Relaxed structures from a DFT study of interstitial N at the 1/2⟨110⟩ 60° dislocation in Pt (Fm-3m)

They can include metastable forms and reference structures, such as a clean host or a free molecule. Learned potentials proposed many of the starting structures, and made any amorphous part.

The defect in the dipole's cell (NPt630), relaxed in PBEsol with the first 423 atoms held:
631
Lattice="42.2779 0 -0.6929 1.1936 27.1104 0.6847 0 0 8.3149" pbc="T T T"
Pt 24.826 0.915 -0.37
Pt 19.886 1.14 -0.294
Pt 26.504 3.087 -0.287
Pt 40.86 10.074 -0.264
Pt 42.398 12.442 -0.335
Pt 14.929 1.365 -0.198
Pt 28.166 5.28 -0.194
Pt 23.306 5.441 -0.23
Pt 25.012 7.633 -0.173
Pt 39.349 7.726 -0.17
Pt 36.134 9.88 -0.16
Pt 41.211 3.319 -0.053
Pt 37.839 5.403 -0.083
Pt 29.799 7.508 -0.136
Pt 34.577 7.553 -0.115
Pt 31.403 9.778 -0.118
Pt 26.667 9.852 -0.117
Pt 28.278 12.093 -0.078
Pt 23.578 12.271 -0.046
Pt 25.168 14.496 0.01
Pt 20.491 14.74 0.061
Pt 22.11 16.962 0.119
Pt 6.497 8.136 0.16
Pt 23.827 19.183 0.162
Pt 19.104 19.406 0.208
Pt 20.867 21.591 0.25
Pt 3.283 10.302 0.276
Pt 22.611 23.738 0.27
Pt 24.325 25.874 0.278
Pt 1.832 7.935 0.397
Pt 19.376 26.111 0.375
Pt 3.902 3.552 0.641
Pt 0.425 5.613 0.55
Pt 2.385 1.282 0.67
Pt 5.384 5.79 0.67
Pt 7.409 1.505 0.841
Pt 22.359 1.022 1.047
Pt 17.409 1.259 1.143
Pt 24.053 3.176 1.091
Pt 12.444 1.446 1.191
Pt 19.124 3.394 1.151
Pt 9.064 3.68 1.159
Pt 30.59 5.237 1.244
Pt 25.738 5.352 1.16
Pt 20.866 5.542 1.173
Pt 15.929 5.752 1.247
Pt 27.405 7.556 1.227
Pt 22.625 7.728 1.214
Pt 41.734 7.829 1.162
Pt 38.498 9.97 1.181
Pt 14.135 3.605 1.255
Pt 40.266 5.507 1.277
Pt 10.762 5.854 1.346
Pt 32.19 7.507 1.269
Pt 36.963 7.631 1.253
Pt 17.899 7.949 1.26
Pt 13.284 8.148 1.343
Pt 29.034 9.793 1.27
Pt 33.769 9.811 1.255
Pt 24.306 9.941 1.27
Pt 19.616 10.17 1.302
Pt 25.925 12.167 1.324
Pt 8.763 8.133 1.436
Pt 14.958 10.408 1.369
Pt 21.236 12.392 1.36
Pt 16.558 12.638 1.411
Pt 22.828 14.614 1.423
Pt 7.009 26.345 1.436
Pt 10.299 10.499 1.458
Pt 11.866 12.784 1.473
Pt 18.149 14.861 1.467
Pt 13.451 15.044 1.499
Pt 8.742 15.061 1.545
Pt 24.44 16.837 1.476
Pt 19.773 17.083 1.526
Pt 15.062 17.283 1.539
Pt 10.327 17.362 1.539
Pt 7.154 19.589 1.536
Pt 8.726 21.892 1.52
Pt 5.439 24.047 1.453
Pt 5.625 10.413 1.583
Pt 7.17 12.741 1.56
Pt 4.032 14.919 1.631
Pt 5.595 17.263 1.58
Pt 21.477 19.298 1.577
Pt 16.719 19.502 1.596
Pt 11.931 19.631 1.558
Pt 23.322 21.483 1.603
Pt 13.566 21.857 1.617
Pt 10.327 24.161 1.561
Pt 4.186 8.041 1.68
Pt 0.937 10.184 1.742
Pt 2.468 12.557 1.679
Pt 18.426 21.693 1.653
Pt 20.14 23.853 1.695
Pt 15.229 24.049 1.711
Pt 21.849 25.993 1.715
Pt 11.971 26.372 1.709
Pt 16.908 26.219 1.792
Pt 2.878 5.714 1.933
Pt 1.406 3.435 2.005
Pt 4.893 1.414 2.082
Pt 6.46 3.672 2.175
Pt 24.826 0.915 2.402
Pt 42.398 12.442 2.437
Pt 19.886 1.14 2.478
Pt 9.943 1.492 2.474
Pt 26.504 3.087 2.484
Pt 21.594 3.28 2.498
Pt 23.306 5.441 2.541
Pt 40.859 10.074 2.507
Pt 14.929 1.365 2.573
Pt 16.637 3.508 2.587
Pt 28.166 5.28 2.577
Pt 18.411 5.65 2.59
Pt 8.079 5.824 2.644
Pt 29.799 7.508 2.636
Pt 25.012 7.633 2.599
Pt 39.349 7.726 2.602
Pt 20.252 7.835 2.617
Pt 36.134 9.88 2.612
Pt 41.211 3.319 2.719
Pt 11.615 3.668 2.662
Pt 37.839 5.403 2.688
Pt 13.394 5.828 2.683
Pt 34.577 7.553 2.657
Pt 15.576 8.061 2.684
Pt 31.403 9.778 2.654
Pt 26.667 9.852 2.654
Pt 21.955 10.049 2.667
Pt 17.285 10.295 2.717
Pt 28.278 12.093 2.694
Pt 23.578 12.271 2.726
Pt 11.017 8.177 2.773
Pt 12.629 10.482 2.798
Pt 18.898 12.518 2.77
Pt 14.214 12.732 2.826
Pt 25.168 14.496 2.782
Pt 20.491 14.74 2.833
Pt 4.534 26.236 2.789
Pt 6.497 8.136 2.932
Pt 7.97 10.47 2.898
Pt 9.519 12.784 2.899
Pt 15.803 14.967 2.87
Pt 11.096 15.078 2.904
Pt 22.11 16.962 2.891
Pt 17.423 17.193 2.923
Pt 7.96 17.331 2.938
Pt 12.695 17.344 2.923
Pt 23.827 19.183 2.934
Pt 4.767 19.512 2.939
Pt 9.541 19.634 2.925
Pt 6.312 21.83 2.886
Pt 11.142 21.902 2.95
Pt 7.883 24.131 2.87
Pt 9.486 26.403 2.935
Pt 3.283 10.302 3.048
Pt 4.817 12.664 3.001
Pt 6.387 15.004 2.968
Pt 3.231 17.173 3.01
Pt 19.104 19.406 2.98
Pt 14.325 19.58 2.967
Pt 20.867 21.591 3.021
Pt 15.994 21.783 3.035
Pt 22.611 23.738 3.042
Pt 12.779 24.121 3.044
Pt 24.325 25.874 3.05
Pt 1.679 14.814 3.077
Pt 17.681 23.958 3.103
Pt 19.376 26.111 3.147
Pt 1.832 7.935 3.169
Pt 14.443 26.308 3.173
Pt 0.425 5.613 3.322
Pt 2.385 1.282 3.441
Pt 3.902 3.552 3.412
Pt 5.385 5.79 3.442
Pt 7.409 1.505 3.613
Pt 22.359 1.022 3.818
Pt 17.409 1.259 3.915
Pt 24.053 3.176 3.863
Pt 19.124 3.394 3.923
Pt 9.064 3.68 3.931
Pt 25.738 5.352 3.931
Pt 20.866 5.543 3.944
Pt 41.734 7.829 3.933
Pt 12.444 1.446 3.963
Pt 14.135 3.605 4.027
Pt 30.59 5.237 4.016
Pt 40.266 5.507 4.048
Pt 15.929 5.752 4.018
Pt 32.19 7.507 4.04
Pt 27.405 7.556 3.998
Pt 36.963 7.631 4.025
Pt 22.625 7.728 3.986
Pt 17.9 7.949 4.032
Pt 29.034 9.793 4.042
Pt 33.769 9.811 4.026
Pt 24.306 9.941 4.042
Pt 38.498 9.97 3.953
Pt 10.763 5.854 4.118
Pt 13.284 8.148 4.114
Pt 19.616 10.17 4.074
Pt 14.958 10.408 4.14
Pt 25.925 12.167 4.095
Pt 21.236 12.392 4.132
Pt 8.763 8.133 4.208
Pt 10.299 10.499 4.23
Pt 16.558 12.638 4.183
Pt 11.866 12.784 4.245
Pt 22.828 14.614 4.195
Pt 18.149 14.861 4.239
Pt 24.44 16.837 4.247
Pt 5.439 24.047 4.225
Pt 7.009 26.345 4.208
Pt 7.17 12.741 4.331
Pt 13.451 15.044 4.271
Pt 8.742 15.061 4.316
Pt 19.773 17.083 4.298
Pt 15.062 17.283 4.311
Pt 10.327 17.362 4.311
Pt 21.477 19.298 4.349
Pt 7.153 19.589 4.308
Pt 11.931 19.631 4.33
Pt 8.726 21.892 4.292
Pt 10.327 24.161 4.332
Pt 5.625 10.413 4.355
Pt 2.468 12.557 4.45
Pt 4.032 14.919 4.403
Pt 5.595 17.263 4.352
Pt 16.719 19.502 4.367
Pt 23.322 21.483 4.375
Pt 18.426 21.693 4.425
Pt 13.566 21.857 4.389
Pt 4.186 8.041 4.452
Pt 0.937 10.184 4.514
Pt 20.14 23.853 4.467
Pt 15.229 24.049 4.482
Pt 21.849 25.992 4.487
Pt 11.971 26.372 4.48
Pt 16.908 26.219 4.564
Pt 2.878 5.714 4.705
Pt 1.406 3.435 4.777
Pt 4.894 1.414 4.854
Pt 6.46 3.672 4.947
Pt 24.826 0.915 5.174
Pt 19.886 1.14 5.25
Pt 9.943 1.492 5.246
Pt 42.398 12.442 5.208
Pt 14.929 1.365 5.345
Pt 26.504 3.087 5.256
Pt 21.594 3.28 5.27
Pt 28.166 5.28 5.349
Pt 23.306 5.441 5.313
Pt 40.859 10.074 5.279
Pt 16.638 3.508 5.359
Pt 11.615 3.668 5.433
Pt 18.412 5.65 5.362
Pt 8.079 5.824 5.416
Pt 29.799 7.508 5.408
Pt 25.012 7.633 5.37
Pt 34.577 7.553 5.428
Pt 39.349 7.726 5.373
Pt 20.252 7.835 5.389
Pt 31.403 9.778 5.425
Pt 26.667 9.852 5.426
Pt 36.134 9.88 5.384
Pt 21.955 10.049 5.439
Pt 41.211 3.319 5.491
Pt 37.839 5.403 5.46
Pt 13.394 5.828 5.455
Pt 15.576 8.061 5.456
Pt 11.017 8.177 5.545
Pt 17.285 10.295 5.489
Pt 28.278 12.093 5.466
Pt 23.578 12.271 5.498
Pt 18.898 12.518 5.542
Pt 12.629 10.482 5.569
Pt 14.214 12.732 5.597
Pt 25.168 14.495 5.554
Pt 20.491 14.74 5.604
Pt 15.803 14.967 5.641
Pt 7.883 24.131 5.642
Pt 4.534 26.236 5.56
Pt 6.497 8.136 5.703
Pt 7.97 10.47 5.67
Pt 9.519 12.784 5.67
Pt 6.387 15.004 5.739
Pt 11.096 15.078 5.675
Pt 22.11 16.962 5.663
Pt 17.423 17.193 5.695
Pt 7.96 17.331 5.71
Pt 12.695 17.344 5.695
Pt 23.827 19.183 5.705
Pt 4.767 19.512 5.711
Pt 9.541 19.634 5.697
Pt 14.325 19.58 5.739
Pt 6.312 21.83 5.658
Pt 11.142 21.902 5.722
Pt 9.486 26.403 5.706
Pt 3.283 10.302 5.819
Pt 4.817 12.664 5.772
Pt 1.679 14.814 5.848
Pt 3.231 17.173 5.782
Pt 19.104 19.406 5.751
Pt 20.867 21.591 5.793
Pt 15.994 21.783 5.807
Pt 22.61 23.738 5.813
Pt 12.779 24.121 5.815
Pt 24.325 25.874 5.822
Pt 1.832 7.935 5.94
Pt 17.68 23.958 5.875
Pt 19.376 26.111 5.919
Pt 14.443 26.308 5.944
Pt 0.425 5.613 6.093
Pt 2.385 1.282 6.213
Pt 3.902 3.552 6.184
Pt 5.385 5.79 6.213
Pt 7.409 1.505 6.384
Pt 22.359 1.022 6.59
Pt 24.053 3.176 6.634
Pt 17.409 1.259 6.687
Pt 12.444 1.446 6.735
Pt 19.124 3.394 6.695
Pt 9.064 3.68 6.702
Pt 25.738 5.352 6.703
Pt 20.866 5.543 6.716
Pt 41.734 7.829 6.705
Pt 38.498 9.97 6.725
Pt 14.135 3.605 6.798
Pt 30.59 5.237 6.788
Pt 40.266 5.507 6.82
Pt 15.929 5.752 6.79
Pt 32.19 7.507 6.812
Pt 27.405 7.556 6.77
Pt 36.963 7.631 6.797
Pt 22.625 7.728 6.758
Pt 17.9 7.949 6.803
Pt 29.034 9.793 6.814
Pt 33.769 9.811 6.798
Pt 24.306 9.941 6.814
Pt 19.616 10.17 6.846
Pt 10.762 5.854 6.889
Pt 13.284 8.148 6.886
Pt 14.958 10.408 6.912
Pt 25.925 12.167 6.867
Pt 21.236 12.392 6.904
Pt 8.763 8.133 6.98
Pt 10.299 10.499 7.002
Pt 16.558 12.638 6.954
Pt 11.866 12.784 7.017
Pt 22.828 14.614 6.966
Pt 18.149 14.861 7.011
Pt 13.451 15.044 7.042
Pt 24.44 16.837 7.019
Pt 5.439 24.047 6.996
Pt 7.009 26.345 6.979
Pt 5.625 10.413 7.126
Pt 7.17 12.741 7.103
Pt 8.742 15.061 7.088
Pt 19.773 17.083 7.07
Pt 5.595 17.263 7.123
Pt 15.062 17.283 7.083
Pt 10.327 17.362 7.083
Pt 21.477 19.298 7.12
Pt 16.719 19.502 7.139
Pt 7.153 19.589 7.08
Pt 11.931 19.631 7.101
Pt 23.322 21.483 7.147
Pt 8.726 21.892 7.063
Pt 10.327 24.161 7.104
Pt 4.186 8.041 7.224
Pt 2.468 12.557 7.222
Pt 4.032 14.919 7.174
Pt 18.426 21.693 7.196
Pt 13.566 21.857 7.16
Pt 20.14 23.853 7.239
Pt 0.937 10.184 7.286
Pt 15.229 24.049 7.254
Pt 21.849 25.992 7.259
Pt 16.908 26.219 7.336
Pt 11.971 26.372 7.252
Pt 1.406 3.435 7.549
Pt 2.878 5.714 7.477
Pt 4.893 1.414 7.625
Pt 6.46 3.672 7.718
Pt 9.943 1.492 8.018
Pt 21.594 3.28 8.042
Pt 16.637 3.508 8.131
Pt 18.411 5.65 8.134
Pt 11.615 3.668 8.205
Pt 8.079 5.824 8.187
Pt 13.393 5.828 8.227
Pt 20.252 7.835 8.16
Pt 15.576 8.061 8.227
Pt 21.955 10.049 8.211
Pt 11.017 8.177 8.317
Pt 17.285 10.295 8.261
Pt 12.629 10.482 8.341
Pt 18.898 12.518 8.314
Pt 4.533 26.236 8.332
Pt 7.97 10.47 8.442
Pt 14.214 12.732 8.369
Pt 9.519 12.784 8.442
Pt 15.803 14.967 8.413
Pt 11.096 15.078 8.447
Pt 6.312 21.83 8.429
Pt 7.883 24.131 8.414
Pt 4.817 12.664 8.544
Pt 6.387 15.004 8.511
Pt 17.423 17.193 8.467
Pt 7.96 17.331 8.482
Pt 12.695 17.344 8.467
Pt 4.767 19.512 8.483
Pt 9.541 19.634 8.468
Pt 14.325 19.58 8.511
Pt 11.142 21.902 8.493
Pt 9.485 26.403 8.478
Pt 1.679 14.814 8.62
Pt 3.231 17.173 8.554
Pt 15.994 21.783 8.578
Pt 17.68 23.958 8.647
Pt 12.779 24.121 8.587
Pt 14.443 26.308 8.716
Pt 29.748 0.793 -0.29
Pt 39.272 14.579 -0.261
Pt 37.701 12.216 -0.207
Pt 36.125 16.689 -0.155
Pt 31.403 2.998 -0.147
Pt 33.009 5.256 -0.099
Pt 32.983 12.07 -0.116
Pt 34.562 14.371 -0.125
Pt 34.72 0.802 -0.032
Pt 39.682 1.027 0.008
Pt 36.297 3.093 -0.036
Pt 29.858 14.35 -0.042
Pt 31.432 16.621 -0.02
Pt 33.007 18.941 0.006
Pt 26.771 16.728 0.06
Pt 28.468 18.984 0.095
Pt 30.786 21.283 0.132
Pt 25.775 21.376 0.18
Pt 27.578 23.541 0.189
Pt 32.605 23.484 0.294
Pt 29.273 25.714 0.253
Pt 34.294 25.669 0.551
Pt 37.78 23.591 0.743
Pt 39.33 25.851 0.736
Pt 36.288 21.353 0.761
Pt 41.309 21.534 0.841
Pt 42.792 23.822 0.771
Pt 27.284 0.842 1.028
Pt 39.919 19.211 1.007
Pt 28.95 3.029 1.148
Pt 40.053 12.326 1.115
Pt 41.613 14.702 1.061
Pt 38.474 16.82 1.133
Pt 32.239 0.778 1.235
Pt 35.342 12.123 1.232
Pt 36.923 14.45 1.193
Pt 33.855 3.022 1.315
Pt 35.423 5.314 1.305
Pt 30.629 12.058 1.293
Pt 32.207 14.342 1.307
Pt 33.773 16.64 1.309
Pt 35.264 18.984 1.267
Pt 37.207 0.907 1.393
Pt 42.171 1.155 1.377
Pt 38.751 3.203 1.351
Pt 27.511 14.404 1.372
Pt 29.101 16.656 1.41
Pt 30.749 18.954 1.445
Pt 2.043 26.11 1.409
Pt 26.163 19.068 1.515
Pt 28.301 21.31 1.528
Pt 3.893 21.743 1.503
Pt 2.386 19.421 1.586
Pt 33.564 21.319 1.578
Pt 30.094 23.502 1.576
Pt 25.094 23.629 1.61
Pt 26.799 25.779 1.633
Pt 0.876 17.072 1.683
Pt 31.777 25.69 1.723
Pt 35.238 23.492 1.979
Pt 36.836 25.734 2.083
Pt 41.838 25.984 2.117
Pt 38.858 21.424 2.21
Pt 40.322 23.705 2.16
Pt 42.285 19.32 2.329
Pt 40.806 16.958 2.447
Pt 29.757 0.793 2.482
Pt 39.271 14.573 2.513
Pt 37.598 19.043 2.487
Pt 31.407 2.998 2.626
Pt 37.702 12.212 2.564
Pt 34.561 14.373 2.643
Pt 36.132 16.67 2.596
Pt 34.738 0.817 2.739
Pt 36.302 3.1 2.735
Pt 33.009 5.257 2.672
Pt 32.983 12.072 2.655
Pt 29.858 14.353 2.729
Pt 31.433 16.63 2.749
Pt 39.694 1.033 2.78
Pt 26.772 16.729 2.832
Pt 33.019 18.972 2.768
Pt 2.986 23.943 2.837
Pt 28.47 18.989 2.864
Pt 30.891 21.294 2.894
Pt 25.803 21.381 2.946
Pt 1.472 21.642 2.907
Pt 27.596 23.549 2.958
Pt 32.655 23.51 3.038
Pt 29.285 25.72 3.024
Pt 34.319 25.702 3.306
Pt 36.446 21.268 3.458
Pt 37.843 23.6 3.517
Pt 42.801 23.827 3.544
Pt 39.357 25.867 3.507
Pt 41.313 21.536 3.616
Pt 27.287 0.841 3.799
Pt 41.612 14.701 3.833
Pt 39.917 19.207 3.793
Pt 28.951 3.028 3.919
Pt 40.053 12.324 3.888
Pt 38.465 16.815 3.915
Pt 32.248 0.776 4.01
Pt 35.342 12.122 4.003
Pt 36.921 14.445 3.967
Pt 35.299 18.888 4.007
Pt 33.856 3.025 4.088
Pt 38.755 3.208 4.124
Pt 35.423 5.315 4.078
Pt 30.628 12.058 4.064
Pt 32.205 14.341 4.077
Pt 27.511 14.404 4.143
Pt 33.767 16.622 4.075
Pt 37.22 0.921 4.167
Pt 42.173 1.155 4.15
Pt 29.101 16.656 4.181
Pt 30.757 18.951 4.21
Pt 2.05 26.111 4.181
Pt 26.162 19.067 4.285
Pt 28.279 21.31 4.289
Pt 3.896 21.743 4.275
Pt 30.11 23.507 4.338
Pt 2.385 19.421 4.358
Pt 33.224 21.273 4.375
Pt 25.096 23.629 4.379
Pt 26.801 25.78 4.404
Pt 0.875 17.073 4.454
Pt 31.793 25.688 4.494
N 35.109 21.657 4.8
Pt 35.219 23.594 4.751
Pt 40.317 23.707 4.941
Pt 36.854 25.757 4.852
Pt 41.837 25.984 4.891
Pt 38.858 21.431 5.006
Pt 42.283 19.323 5.102
Pt 40.805 16.96 5.219
Pt 29.757 0.789 5.253
Pt 37.701 12.212 5.337
Pt 39.27 14.576 5.285
Pt 37.569 19.076 5.29
Pt 31.406 2.996 5.397
Pt 33.008 5.257 5.444
Pt 32.982 12.069 5.426
Pt 34.56 14.365 5.415
Pt 36.124 16.67 5.384
Pt 34.731 0.813 5.512
Pt 36.299 3.097 5.508
Pt 29.856 14.349 5.5
Pt 31.428 16.618 5.524
Pt 33.025 18.922 5.545
Pt 39.685 1.028 5.554
Pt 26.772 16.728 5.603
Pt 28.47 18.985 5.634
Pt 2.986 23.942 5.61
Pt 30.714 21.273 5.684
Pt 25.774 21.377 5.717
Pt 1.468 21.643 5.678
Pt 27.584 23.543 5.726
Pt 32.601 23.501 5.838
Pt 29.282 25.715 5.792
Pt 34.3 25.702 6.109
Pt 37.776 23.575 6.285
Pt 42.79 23.824 6.317
Pt 39.331 25.852 6.282
Pt 36.254 21.286 6.382
Pt 41.3 21.536 6.397
Pt 27.284 0.838 6.569
Pt 41.613 14.702 6.603
Pt 39.909 19.217 6.562
Pt 28.949 3.028 6.689
Pt 40.053 12.325 6.659
Pt 36.921 14.453 6.739
Pt 38.464 16.83 6.685
Pt 32.236 0.774 6.787
Pt 35.423 5.313 6.849
Pt 30.628 12.055 6.837
Pt 35.342 12.123 6.776
Pt 35.258 18.919 6.813
Pt 37.194 0.898 6.939
Pt 42.166 1.153 6.921
Pt 33.853 3.021 6.86
Pt 38.747 3.2 6.896
Pt 32.205 14.336 6.85
Pt 27.511 14.404 6.915
Pt 33.768 16.615 6.85
Pt 29.1 16.653 6.953
Pt 30.752 18.945 6.988
Pt 3.895 21.743 7.046
Pt 2.044 26.109 6.954
Pt 26.161 19.066 7.058
Pt 2.386 19.421 7.128
Pt 28.232 21.3 7.073
Pt 30.069 23.499 7.118
Pt 0.876 17.073 7.225
Pt 33.331 21.29 7.179
Pt 25.09 23.628 7.151
Pt 26.798 25.776 7.175
Pt 31.769 25.684 7.274
Pt 35.167 23.463 7.533
Pt 36.805 25.717 7.622
Pt 40.294 23.698 7.71
Pt 41.824 25.978 7.662
Pt 38.799 21.437 7.763
Pt 42.285 19.32 7.871
Pt 40.808 16.961 7.987
Pt 37.557 19.09 8.054
Pt 1.469 21.641 8.446
Pt 2.982 23.942 8.381
